Computed values

Crystal, Symmetry, Functional, Cell volume per atom [A^3/atom]
ordered Sn0.25Ge0.75S0.5Se0.5, "Imm2, orthorhombic", optB88-vdW, 24.2